1. InGaZnO4 (amorphous, low density, 5.53 g/cm³), Zn atom (bonded to 4 O; 3.15 Å from the defect) at an O vacancy holding one H (charge +1; as H on metal; the missing O was bonded to 1 Ga and 2 Zn; nearest metals Ga at 1.7 Å, Zn at 2.0 Å, Ga at 3.0 Å, Zn at 3.1 Å and Ga at 3.7 Å): LAK on r2SCAN geometries (remark: such values missed their lab check; a learned potential made the glass) C_Q (e²qQ/h) of ⁶⁷Zn 34.3 MHz